Simulation summary

Formula; System; Theory; Remark; Share of the named motion in the band [%]
a-SiO₂ surface at a coverage of 4.1 OH/nm²; "band of the twist of CH2 bonded to C and N (mixed with the rock of CH3 bonded to C; 3 modes per cell) at the reacting site before the step O-H* + O-Hf(NEtMe)3* → (O)2Hf(NEtMe)2* + HNEtMe (earlier: Hf(NEtMe)4 binds at O-H and loses NEtMe as HNEtMe), cell area 1.5 nm²"; r²SCAN+rVV10; one small patch, and a learned potential made the glass; 66